Computed values

bixbyite In2O3 (Ia-3), Ga on In's site next to N on O's site, charge +3, spin 1, on the In site with 6 O at a mean 2.19 Å, about C1 symmetry, nucleus: In with 5 O at 2.09 to 2.17 Å, 2.87 Å from the atom with the most spin / DD-PBE0 on HSE06 geometries (remark: the ground state is unsure; the isotropic part lacks core polarization) / isotropic hyperfine coupling constant a_iso for ¹¹⁵In -18.8 MHz / b(¹¹⁵In) (A∥ = a + 2b) 2.46 MHz